Computed values

crystal & space group & system & method & remark & result \\
\hline
KCdCl3 & Imma & Zn substituting for Cd, 1 in 6 & HSE06 & - & substitution energy 0.03 eV \\
tetragonal LaPtAuGa$_{2}$ & No. 129 & (110) facet, 8.7 Å thick film & LDA & doubtful: it includes the strain energy of another functional's geometry & surface energy per unit area 1.31 J m-2 \\
RbGeF2Cl & P21/m & - & PET-MAD-S 1.6 (machine-learned potential) & without LO-TO splitting & highest optical phonon frequency at Γ 551 cm⁻¹ \\
η-manganese(II) nitride & - & (101) facet, 5.4 Å thick film & r2SCAN & not the ground state; doubtful: the run may have ended in a false, metastable or unconverged electronic or spin state & surface energy per unit area 2.38 J m-2 \\
HfPdCu & P4/mmm & (110) surface, 4.7 Å film & PBEsol & - & electronic density of states near the Fermi level (within about 0.2 eV) 0.695 states/eV per atom \\
orthorhombic Cu$_{2}$GeSeTe$_{2}$ & No. 36 & neutral tellurium-site vacancy, vs. pure elements, 36 atoms/cell & r²SCAN+SOC & doubtful: it includes the strain energy of another functional's geometry & ΔE$_{f}$ 1.33 eV \\
tetragonal ScCuGa$_{2}$ & No. 123 & substitutional lutetium impurity at the scandium site, substituted fraction x = 1/8 & PET-MAD-S 1.6 (machine-learned potential) & - & substitution energy 0.10 eV \\
orthorhombic YNbN$_{2}$ & No. 62 & - & vdW-DF3-opt1 & - & calculated band gap 0.00 eV \\